Simulation summary

- Sr2Mg3Cd [R-3m]: r²SCAN number of electrons in occupied 4d states per Cd atom 10, occupied Cd 4d band centre relative to EF -8.83 eV
- FeAsSe [P2_1, No. 4]: r²SCAN number of electrons in occupied 4p states per Se atom 4.3, VBM-referenced center of mass of the occupied Se 4p partial DOS -4.08 eV
- CaSnGeO5 [C2/c, No. 15]: r²SCAN number of electrons in occupied 5s states per Sn atom 0.6, VBM-referenced center of mass of the occupied Sn 5s partial DOS -6.45 eV, number of electrons in occupied 5p states per Sn atom 0.9, VBM-referenced center of mass of the occupied Sn 5p partial DOS -3.78 eV, number of electrons in occupied 4s states per Ge atom 0.5, VBM-referenced center of mass of the occupied Ge 4s partial DOS -6.93 eV
- Cu2V3Sb(PO4)6 [P1, No. 1]: r2SCAN+U number of electrons in occupied 5p states per Sb atom 1.1, occupied Sb 5p band centre relative to EF -9.06 eV, number of electrons in occupied 3p states per P atom 1.0, occupied P 3p band centre relative to EF -7.08 eV, number of electrons in occupied 2p states per O atom 5.0, occupied O 2p band centre relative to EF -4.88 eV
- Ba3Fe2Ga2Al2O12 [P21]: r2SCAN+U number of electrons in occupied 4p states per Ga atom 0.8, VBM-referenced center of mass of the occupied Ga 4p partial DOS -3.16 eV, number of electrons in occupied 3p states per Al atom 0.7, VBM-referenced center of mass of the occupied Al 3p partial DOS -2.98 eV, number of electrons in occupied 2p states per O atom 5.2, VBM-referenced center of mass of the occupied O 2p partial DOS -1.97 eV
- Ta4NiGe [P4/mcc, No. 124]: r²SCAN number of electrons in occupied 5d states per Ta atom 4.0, occupied Ta 5d band centre relative to EF -2.32 eV, number of electrons in occupied 3d states per Ni atom 8.6, occupied Ni 3d band centre relative to EF -3.07 eV, number of electrons in occupied 4s states per Ge atom 1.2, occupied Ge 4s band centre relative to EF -10.00 eV
- TiCoRuSi [F-43m, No. 216]: r²SCAN number of electrons in occupied 3d states per Ti atom 2.9, occupied Ti 3d band centre relative to EF -2.94 eV, number of electrons in occupied 3d states per Co atom 7.9, occupied Co 3d band centre relative to EF -2.55 eV, number of electrons in occupied 4d states per Ru atom 7.5, occupied Ru 4d band centre relative to EF -3.25 eV
- Cs2Li2ZrTe4 [C222, No. 21]: r2SCAN+rVV10 number of electrons in occupied 5p states per Cs atom 6.0, VBM-referenced center of mass of the occupied Cs 5p partial DOS -8.48 eV, number of electrons in occupied 4d states per Zr atom 2.9, number of electrons in occupied 5s states per Te atom 1.8, VBM-referenced center of mass of the occupied Te 5s partial DOS -10.09 eV, number of electrons in occupied 5p states per Te atom 4.9
- Ba3Ir4Sn16 [I4/mmm, No. 139]: r²SCAN number of electrons in occupied 5p states per Sn atom 2.7, occupied Sn 5p band centre relative to EF -3.18 eV
- Y7BCl12 [R-3, No. 148]: r2SCAN+rVV10 number of electrons in occupied 4d states per Y atom 1.7, occupied Y 4d band centre relative to EF -3.64 eV, number of electrons in occupied 2p states per B atom 2.7, occupied B 2p band centre relative to EF -1.81 eV, number of electrons in occupied 3p states per Cl atom 5.4, occupied Cl 3p band centre relative to EF -6.07 eV
- KCaSnCl5 [C2/c, No. 15]: r2SCAN+rVV10 number of electrons in occupied 3p states per K atom 6.0, VBM-referenced center of mass of the occupied K 3p partial DOS -12.44 eV, number of electrons in occupied 5s states per Sn atom 1.9, VBM-referenced center of mass of the occupied Sn 5s partial DOS -4.44 eV, number of electrons in occupied 5p states per Sn atom 1.4, number of electrons in occupied 3p states per Cl atom 5.6
- Rh4ZnSi2 [P4/mmm, No. 123]: r²SCAN number of electrons in occupied 4d states per Rh atom 8.5, occupied Rh 4d band centre relative to EF -2.80 eV, number of electrons in occupied 3d states per Zn atom 9.9, occupied Zn 3d band centre relative to EF -7.58 eV, number of electrons in occupied 3p states per Si atom 2.7, occupied Si 3p band centre relative to EF -4.49 eV